Calculated properties

orthorhombic HgCsTe2 in Cccm, No. 66 / r²SCAN+rVV10 / mean atomic volume: 41 Å³/atom